DFT results

1. zinc-blende indium(III) phosphide [F-43m, No. 216], phosphorus vacancy defect, charge +2, spin 1/2, about C3v symmetry, nucleus: P with 4 In at 2.55 to 2.56 Å, 6.27 Å from the atom with the most spin, mean of 6 alike: PBEsol on HSE06 geometries (remark: this charge is never the stable one; the isotropic part lacks core polarization; in a test radical the isotropic part was over 25% off the all-electron value) isotropic ³¹P hyperfine coupling constant 13.5 MHz, dipolar ³¹P hyperfine coupling T (A∥ = A_iso + 2T) 1.13 MHz
2. zinc-blende GaP [F-43m], interstitial Ga, charge 0, spin 1/2, about Cs symmetry, nucleus: P with 4 Ga at 2.30 to 2.38 Å, 2.3 Å from the atom with the most spin: r2SCAN on HSE06 geometries (remark: this charge is never the stable one; the state is in doubt; the isotropic part lacks core polarization) isotropic ³¹P hyperfine coupling constant 144 MHz, dipolar ³¹P hyperfine coupling T (A∥ = A_iso + 2T) 17.6 MHz
3. α-quartz SiO2 [P3221], As on Si's site next to P on Si's site, charge +1, spin 1/2, about C1 symmetry, nucleus: P with 4 O at 1.52 to 1.54 Å, part of the defect, 3.14 Å from the atom with the most spin: HSE06 hybrid DFT (remark: this charge is never the stable one; the isotropic part lacks core polarization) isotropic ³¹P hyperfine coupling constant -4.61 MHz, dipolar ³¹P hyperfine coupling T (A∥ = A_iso + 2T) 5.36 MHz